Calculated properties

According to r2SCAN, MnPt4Ni4 in I4/mmm has a density of states within about 0.2 eV of the Fermi level of 0.843 states/eV per atom, a spin polarisation near the Fermi level of -42.92 % and a largest spin moment on one atom of 3.673 μB.
At the r2SCAN level, CdAl2O4 in P21/m (+2% biaxial strain in the (001) plane) (remark: doubtful) shows a hole mass (harmonic mean over directions) of 1.931 m_e and an energy relative to the unstrained cell of 6.600 meV/atom.